Task: estimate the r2SCAN ΔSCF on r2SCAN+rVV10 geometries result for a Co atom (in C3CoNO4; bonded to 3 C and N) of reacted Co(CO)3(NO) (inserted into a surface Si-Si bond) on 2×1-reconstructed Si(100) slab with both atoms of every dimer singly H-terminated (0.85 nm⁻² coverage) (remark: not checked against measurements; other products may be lower; less sure for a transition metal in a compound).
Answer: initial-state part of the Co 2p3/2 shift (relative to Co bonded to N and 3 C in gaseous Co(CO)3(NO)) -0.50 eV